DFT results

Formula & Symmetry & Functional & Remark & Result \\
\hline
Ga$_2$Mo$_4$O$_9$ & P-3c1 & r²SCAN+U & - & site magnetic moment (max.) 1.69 μ_B; FM stabilisation energy against the most favourable competing order -428 meV per magnetic atom \\
AgCuPdO$_2$ & C2/m & r²SCAN & - & site magnetic moment (max.) 0.59 μ_B; saturation magnetisation μ_0M_s 0.00 T; magnitude of the spin polarisation P at the Fermi energy 0.00 %; FM stabilisation energy against the most favourable competing order -31 meV per magnetic atom \\
Ca$_2$TiVO$_6$ & P2$_1$/c & r²SCAN+U & the magnetic order is undecided & site magnetic moment (max.) 0.79 μ_B; saturation magnetisation μ_0M_s 0.00 T; FM stabilisation energy against the most favourable competing order -1 meV per magnetic atom \\
PtAlCrSe$_4$ & P3m1 & r²SCAN+rVV10 & the magnetic order is undecided & site magnetic moment (max.) 2.98 μ_B; saturation magnetisation μ_0M_s 0.23 T; magnitude of the spin polarisation P at the Fermi energy 49 %; FM stabilisation energy against the most favourable competing order 0.0 meV per magnetic atom \\
tetragonal TlFeTe2 & I-42d, tetragonal & r²SCAN+rVV10 & - & site magnetic moment (max.) 3.37 μ_B; saturation magnetisation μ_0M_s 0.00 T; FM stabilisation energy against the most favourable competing order -306 meV per magnetic atom \\
Ni3Rh5 & P-6m2 & r²SCAN & - & site magnetic moment (max.) 1.05 μ_B; saturation magnetisation μ_0M_s 0.76 T; magnitude of the spin polarisation P at the Fermi energy 42 %; FM stabilisation energy against the most favourable competing order 9 meV per magnetic atom \\
Sr$_2$LaCoO$_5$ & Fmmm & r²SCAN+U & - & site magnetic moment (max.) 2.76 μ_B; saturation magnetisation μ_0M_s 0.00 T; FM stabilisation energy against the most favourable competing order -7 meV per magnetic atom \\
tetragonal NiMnTi2N4 & P4/mmm, tetragonal & r²SCAN & - & site magnetic moment (max.) 3.38 μ_B; saturation magnetisation μ_0M_s 0.00 T; magnitude of the spin polarisation P at the Fermi energy 0.00 %; FM stabilisation energy against the most favourable competing order -148 meV per magnetic atom \\
CuMnSiO$_4$ & F222 & r²SCAN+U & - & site magnetic moment (max.) 4.05 μ_B; saturation magnetisation μ_0M_s 0.00 T; FM stabilisation energy against the most favourable competing order -30 meV per magnetic atom \\
W$_3$MnSi$_8$ & P4/mmm & r²SCAN & the magnetic order is undecided & site magnetic moment (max.) 1.25 μ_B; saturation magnetisation μ_0M_s 0.07 T; magnitude of the spin polarisation P at the Fermi energy 10 %; FM stabilisation energy against the most favourable competing order 4 meV per magnetic atom \\
LiFeTe$_2$ & P-3m1 & r²SCAN & - & site magnetic moment (max.) 3.54 μ_B; saturation magnetisation μ_0M_s 0.00 T; magnitude of the spin polarisation P at the Fermi energy 0.00 %; FM stabilisation energy against the most favourable competing order -116 meV per magnetic atom \\
Mn$_3$AlAs$_3$ & Cm & r²SCAN+rVV10 & the magnetic order is undecided & site magnetic moment (max.) 4.05 μ_B; saturation magnetisation μ_0M_s 0.14 T; magnitude of the spin polarisation P at the Fermi energy 30 %; FM stabilisation energy against the most favourable competing order -93 meV per magnetic atom \\
CuIr$_2$O$_6$ & C2/m & r²SCAN+U+rVV10 & - & site magnetic moment (max.) 0.68 μ_B; saturation magnetisation μ_0M_s 0.00 T; FM stabilisation energy against the most favourable competing order -29 meV per magnetic atom \\
LaCu3AlReTc2O12 & P-1 & r²SCAN+U & - & site magnetic moment (max.) 1.54 μ_B; saturation magnetisation μ_0M_s 0.00 T; magnitude of the spin polarisation P at the Fermi energy 100 % \\
ZnFeO2 & Pmc21 & r²SCAN+U & - & site magnetic moment (max.) 3.30 μ_B; saturation magnetisation μ_0M_s 0.00 T; FM stabilisation energy against the most favourable competing order -65 meV per magnetic atom \\
Mn$_2$BeAl & F-43m & OFR2 & - & site magnetic moment (max.) 1.11 μ_B; saturation magnetisation μ_0M_s 0.00 T; magnitude of the spin polarisation P at the Fermi energy 0.00 %; FM stabilisation energy against the most favourable competing order -33 meV per magnetic atom \\
Ba$_3$YN$_3$ & P-3 & r²SCAN & the magnetic order is undecided & site magnetic moment (max.) 0.24 μ_B; saturation magnetisation μ_0M_s 0.01 T; magnitude of the spin polarisation P at the Fermi energy 33 %; FM stabilisation energy against the most favourable competing order 0.0 meV per magnetic atom \\
Zr$_6$MnTe$_2$ & P-62m & r²SCAN & - & site magnetic moment (max.) 2.75 μ_B; saturation magnetisation μ_0M_s 0.14 T; magnitude of the spin polarisation P at the Fermi energy 10 %; FM stabilisation energy against the most favourable competing order 30 meV per magnetic atom \\
MoMnSi & Pnma & r²SCAN & - & site magnetic moment (max.) 2.91 μ_B; saturation magnetisation μ_0M_s 0.00 T; magnitude of the spin polarisation P at the Fermi energy 0.00 %; FM stabilisation energy against the most favourable competing order -80 meV per magnetic atom \\
Sr$_3$Ta$_3$Ni$_4$ & R-3m & r²SCAN & the magnetic order is undecided & site magnetic moment (max.) 0.29 μ_B; saturation magnetisation μ_0M_s 0.00 T; magnitude of the spin polarisation P at the Fermi energy 0.00 %; FM stabilisation energy against the most favourable competing order -6 meV per magnetic atom \\
YCrNbO$_6$ & Pc & r²SCAN+U & the magnetic order is undecided & site magnetic moment (max.) 2.08 μ_B; saturation magnetisation μ_0M_s 0.23 T; magnitude of the spin polarisation P at the Fermi energy 100 %; FM stabilisation energy against the most favourable competing order 0.0 meV per magnetic atom \\
NiCoIr$_2$O$_6$ & Pmmm & r²SCAN+U & the magnetic order is undecided & site magnetic moment (max.) 2.57 μ_B; saturation magnetisation μ_0M_s 0.11 T; magnitude of the spin polarisation P at the Fermi energy 13 %; FM stabilisation energy against the most favourable competing order -57 meV per magnetic atom \\
Hf$_2$Ti$_5$ & R-3m & r²SCAN & - & site magnetic moment (max.) 1.10 μ_B; saturation magnetisation μ_0M_s 0.00 T; magnitude of the spin polarisation P at the Fermi energy 0.00 %; FM stabilisation energy against the most favourable competing order -11.8 meV per magnetic atom \\
Ba3CS & C2/m & r²SCAN & the magnetic order is undecided & site magnetic moment (max.) 0.10 μ_B; saturation magnetisation μ_0M_s 0.04 T; magnitude of the spin polarisation P at the Fermi energy 33 % \\